Simulation summary

Compound	Space group	Method	Remark	Enthalpy of formation [eV atom⁻¹]
Pb₃Cd₂Se₅	R3̄m, no. 166	BLYP	doubtful: it includes the strain energy of another functional's geometry	-0.6
CaCo₂Sn₇	I4/mmm, no. 139	hybrid DFT (HSE06)	-	0.0